DFT results

With r²SCAN+rVV10, we obtain for ordered Sr0.25Ca0.75Te [#65] an energy separation ΔE to the next valence band of 0.00 eV.
Calculations on I8 Li1 Na4 V1 [#65] with r²SCAN+U+rVV10 yield an E_form of -1.17 eV/atom.
Calculations on C6H6ONBr [#4] with r²SCAN+rVV10 yield an energy separation ΔE to the next valence band of 0.00 eV.
Calculations on C1 Fe2 Mg1 Ni1 [#123] with DFT (r2SCAN) yield a lightness (L*) of 71, an a* value of 8, a b* of 4 and a CIELAB chroma C* of 9.
Calculations on Ba1 Cu1 Mg2 [#63] with DFT (r2SCAN) yield a lightness (L*) of 83, an a* value of -4, a b* of -4 and a CIELAB chroma C* of 6.
Calculations on Ca1 Nb1 O6 Sr2 [#12] with DFT (r2SCAN) yield a magnitude of C_Q(Ca) of 1.36 MHz, a maximum calcium nuclear quadrupole resonance (NQR) frequency of 0.286 MHz, a main component V_zz of the EFG tensor at Nb of -2.00 ×10²¹ V/m², an asymmetry parameter of the electric field gradient at Nb of 0.02, a magnitude of C_Q(Nb) of 15.5 MHz and a maximum niobium nuclear quadrupole resonance (NQR) frequency of 2.58 MHz.
Calculations on YRh3As [I4mm] with DFT (r2SCAN) yield a DOS at E_F of 0.46 per eV per atom.
With r²SCAN+U, we obtain for Co3 F5 O1 [#4] an electron effective mass for density of states calculations of 28 m0, an effective density of states in the conduction band at 300 K of 3.7e+21 per cm³, an energy distance to the next-lowest conduction band with the same spin orientation of 0.18 eV, a hole effective mass m_p* of 31 m0, a m_h* (DOS) of 21 m0 and an effective density of states at the valence band edge at 300 K of 2.4e+21 per cm³.
With r²SCAN+U, we obtain for epsilon-ferric oxyhydroxide [#31] a maximum local spin magnetic moment μ_spin within a sphere of 3.91 Bohr magnetons, an average spin splitting in the highest 1 eV of occupied states of 0.089 eV, a mean spin-splitting energy over the first 1 eV of the unoccupied bands of 0.015 eV and an energy of the lowest competing magnetic order relative to the lowest altermagnetic order of 38 meV per magnetic atom. Experimentally, FeO(OH) (α (goethite), Pnma) has an ordered moment of 4 μB (for Fe).
With DFT (r2SCAN), we obtain for Ca4Mg [I4/m] a Ca 3d PDOS at E_F (states/eV/Ca atom) of 0.83.
With DFT (r2SCAN), we obtain for Bi2 Co1 Sc5 [#55] a 6p-projected electron count per Bi site in the occupied bands of 4.0 and a barycentre of the filled part of the Bi 6p band referenced to the Fermi energy of -3.27 eV.
Calculations on Br1 Ca1 Te1 Tl1 [#160] with r²SCAN+rVV10 yield an energy separation ΔE to the next valence band of 0.10 eV.
Calculations on F4 Mg1 Sn1 [#2] with DFT (r2SCAN) yield a hole effective mass at 9° from the b axis of 0.80 m0, a hole effective mass at 9° from the a axis of 2.5 m0 and a hole effective mass at 8 degrees from the direction perpendicular to the ab plane of 11 m0.
Calculations on Ge2 Nb2 Ni1 [#12] with DFT (r2SCAN) yield a cell volume per atom of 15.1 A^3/atom.
With DFT (r2SCAN), we obtain for Al1 Ga8 [#2] an unscreened free-electron (Drude) plasma energy of 9.20 eV, a lowest of the three principal unscreened plasma energies of 8.42 eV, a lowest plasmon excitation energy of 13.88 eV, a plasmonic figure of merit −ε′/ε″ at 633 nm of 1.2, a solar-weighted absorptance of an optically thick sample of 13 % and a T_vis of a 10 nm film of 8 %.
With DFT (r2SCAN), we obtain for NaTl2SbO6 [R3] an in-plane (ab) hole effective mass of 4.7 m0 and a hole mass parallel to the c-axis of 9.1 m0.